{"compound": "ZrSiO4", "space_group": "I41/amd", "system": "F on O's site next to a vacancy of Zr, charge -3", "method": "r²SCAN", "remark": "such values missed their lab check, which had only other elements", "defect-induced change in the 3d binding energy of one zirconium atom 2.9 Å from the center of the defect (initial-state model, relative to the perfect crystal) [eV]": -0.73}
{"compound": "HfZrO4", "space_group": "Pc", "system": "Si on Hf's site next to W on Hf's site, polar orthorhombic phase, Hf and Zr in alternate (001) planes, charge +2", "method": "r²SCAN", "remark": "such values missed their lab check, which had only other elements", "defect-induced change in the 3d binding energy of one zirconium atom 4.4 Å from the center of the defect (initial-state model, relative to the perfect crystal) [eV]": 0.22}